{"compound": "alpha-aluminum oxide", "system": "point defect W_Al, spin-polarized, total moment 0 μB at charge state -3 and 1 μB at charge state -4", "method": "HISS", "remark": "one charge is never the lowest (negative U); an unsure charge correction; a lower state was found", "mass-weighted displacement ΔQ between the charge states (-3/-4) [amu^½ Å]": 9.80, "largest displacement of an atom between the charge states (-3/-4) [Å]": 1.29}
{"compound": "wurtzite zinc oxide", "space_group": "P63mc, hexagonal", "system": "point defect Os_Zn, total spin moment of 2 μB in the +2 charge state and 3 μB in the +1 charge state, with a metastable structure in the +2 charge state", "method": "HISS", "remark": "the spin is unsure", "mass-weighted displacement ΔQ between the charge states (+2/+1) [amu^½ Å]": 4.28, "largest displacement of an atom between the charge states (+2/+1) [Å]": 0.23}
{"compound": "wurtzite gallium nitride", "space_group": "P63mc, hexagonal", "system": "S_N-V_N pair, spin-polarized, total moment 0 μB at charge state +2 and 1 μB at charge state +1", "method": "HISS", "remark": "the pair isn't bound at some charges", "mass-weighted displacement ΔQ between the charge states (+2/+1) [amu^½ Å]": 3.24, "largest displacement of an atom between the charge states (+2/+1) [Å]": 0.23}
{"compound": "wurtzite aluminum nitride", "system": "point defect Al_N, spin-polarized, total moment 2 μB at charge state +2 and 3 μB at charge state +1", "method": "HISS", "mass-weighted displacement ΔQ between the charge states (+2/+1) [amu^½ Å]": 3.89, "largest displacement of an atom between the charge states (+2/+1) [Å]": 0.48}